Simulation summary

rock-salt zirconium carbide, +3% axial strain along [110] at fixed cross-section | GGA-PBEsol | dimensionless electron–phonon coupling λ_el-ph 0.187 | electronic mean free path ℓ at room temperature 19.14 nm
B2 ZrOs | GGA-PBEsol | dimensionless electron–phonon coupling λ_el-ph 0.128 | electronic mean free path ℓ at room temperature 49.39 nm